the gas-phase reaction In(acac)3 → In(acac)2 + acac (acac: acetylacetonato) was studied in a collision-limit estimate on ωB97M-V//PBE0-D3(BJ) (remark: not checked against measurements), where its log10 of an upper bound on the high-pressure rate constant in s⁻¹ (200 °C) equals -19.5, its log10 of an upper bound on the high-pressure rate constant in s⁻¹ (300 °C) equals -12.3 and its log10 of an upper bound on the high-pressure rate constant in s⁻¹ (400 °C) equals -7.2.

Within ωB97M-V//r2SCAN+rVV10, the reaction O-Hf(MeCp)2(OMe)* → O-HfH(MeCp)2* + H2C=O (β-hydride elimination; following O-H* + Hf(MeCp)2Me(OMe) → O-Hf(MeCp)2(OMe)* + CH4; the grafted Hf is bonded to one O of the surface) on α-cristobalite SiO2(101) with 4.9 single silanols per nm² (1.63 nm² cell) (remark: not checked against measurements) is found to have a reaction energy (to the separated products) of 2.54 eV, a reaction energy (to the adsorbed products, before desorption) of 2.30 eV and a desorption energy of the gaseous product of 0.24 eV.

Within ωB97M(2)//PBE0-D3(BJ), the gas-phase reaction SeH → Se + H is found to have a bond dissociation enthalpy at 298 K of 313.8 kJ/mol.

Within r2SCAN+rVV10, single Rh atom on unsupported 1H-phase WS2 monolayer with a W vacancy and three of the S atoms bonded to it also missing, cut from the upper face (where it lands from below) (remark: this method missed its lab check) is found to have a height above the sheet's mid-plane of -0.19 Å.

Within ωB97M-V//ωB97X-D3(BJ), gaseous Bi(OH)2 (name: dihydroxobismuth) is found to have a Bi 6p share of the orbital emptied by vertical ionization of 85 %, a O 2p share of the orbital emptied by vertical ionization of 11 % and a root-mean-square radius of the orbital emptied by vertical ionization of 1.8 Å.

Within r2SCAN+rVV10, a C atom (in C3H8N; bonded to 3 H and N) of the adsorbed product of the step Hf(NEtMe)4 → Hf(NEtMe)3* + NEtMe* on clean (0001) surface of β-Si3N4 (coverage 0.67 per nm²) (remark: the surface is metastable, as it has a lower form; the product may have lower forms) is found to have a shortest bond length C-H of 1.09 Å, a longest bond length C-H of 1.10 Å, a bond length C-N of 1.45 Å and a height above the adsorbate-free surface's top heavy atom of 1.9 Å.

P on N's site next to a vacancy of N in wurtzite GaN (space group P63mc) (charge 0, spin 1/2, about Cs symmetry, nucleus: Ga with 3 N at 1.96 to 1.97 Å and 1 Ga at 2.65 Å, 3.2 Å from the atom with the most spin) was studied in DD-PBE0 on HSE06 geometries (remark: the isotropic part lacks core polarization), where its isotropic ⁶⁹Ga hyperfine coupling a equals 499 MHz and its axial ⁶⁹Ga hyperfine coupling b (A∥ = a + 2b) equals 27.0 MHz.

A Zn atom (bonded to 4 O; 3.25 Å from the defect) at interstitial H (charge -1; as H on metal; nearest metals Ga at 1.6 Å, Ga at 2.1 Å, Ga at 3.0 Å, Ga at 3.1 Å and Zn at 3.3 Å) in Ga-Zn-O in the amorphous phase (Ga:Zn at. ratio 5:1) was studied in LAK on r2SCAN geometries (remark: such values missed their lab check; a learned potential made the glass; usually not the lowest form at this charge; includes a lasting rearrangement of the glass), where its quadrupole coupling C_Q of ⁶⁷Zn equals -28.9 MHz.

Within rev-vdW-DF2, CH3C(C)CH3_ads on ruthenium (0001) (remark: this method missed its lab check) is found to have a formation energy (against CH4(g) and H2(g)) of 2.18 eV.

Within B2GP-PLYP-D3(BJ)//ωB97X-D3(BJ), electron-impact cracking of TiCl2Br2 gas to TiCl2Br⁺ + Br + 2e⁻ (remark: not checked against measurements) is found to have a thermochemical threshold energy at 0 K of 12.06 eV.

the gas-phase dissociative ionization e⁻ + RhMeF2 → RhF2 + CH3⁺ + 2 e⁻ was studied in B2GP-PLYP-D3(BJ)//ωB97X-D3(BJ) (remark: not checked against measurements), where its thermochemical threshold energy at 0 K equals 11.58 eV.

Tetrakis(dimethylamido)titanium adsorbed on amorphous HfO2 with 6.7 OH/nm² (1.19 nm² cell, gas at 10 Pa) was studied in transition-state theory on r2SCAN+rVV10 (remark: not checked against measurements; includes a rearrangement of the surface; one patch of a glass that a learned potential made), where its log10 of the equilibrium fractional coverage by the intact molecule, ignoring reactions (250 °C) equals -2.7.

Within B2GP-PLYP-D3(BJ)//ωB97X-D3(BJ), the gas-phase ion-pair formation e⁻ + SnMeI2 → SnMeI⁺ + I⁻ + e⁻ (remark: not checked against measurements) is found to have a thermochemical threshold energy at 0 K of 6.75 eV.

The reaction O-H* + Hf(MeCp)2Me2 → O-Hf(MeCp)2Me* + CH4 (Hf(MeCp)2Me2 = dimethylbis(methylcyclopentadienyl)hafnium) on native oxide of tungsten, modeled as amorphous WO3 with 4.1 OH per nm² (1.46 nm² cell) was studied in optB88-vdW//r2SCAN+rVV10 (remark: not checked against measurements; one patch of a glass that a learned potential made), where its reaction energy (from the separated reactants to the adsorbed products) equals -3.11 eV, its reaction energy (from the separated reactants to the separated products) equals -2.88 eV and its desorption energy of the gaseous product equals 0.23 eV.

A H–vacancy defect pair (H_i–V_O) in bixbyite indium sesquioxide (net spin 1 μB at charge +2 and 0 μB at charge +1, in a metastable form at charge +1) was studied in hybrid DFT (HSE06) (remark: one charge is never the lowest (negative U); the pair isn't bound at some charges; the host also self-traps holes; from an extrapolated curve; such barriers missed their lab check, and real ones can be far lower), where its Marcus capture barrier (hole capture at charge +1) equals 2.02 eV.

Within HISS, F on O's site in amorphous In-Ga-Zn oxide (In:Ga:Zn = 1:1:2) (at an O site originally bonded to Ga at 1.86 Å, Ga at 1.88 Å, Zn at 1.99 Å) (remark: a learned potential made the glass; not checked against measurements; one site in one model) is found to have a reaction energy of filling the O vacancy (negative if favourable) (from ½F2, charge 0 when empty and +1 when filled, Fermi level at the conduction band minimum) of -4.40 eV and a reaction energy of filling the O vacancy (negative if favourable) (from ½F2, charge +2 when empty and +1 when filled, Fermi level at the conduction band minimum) of -5.89 eV.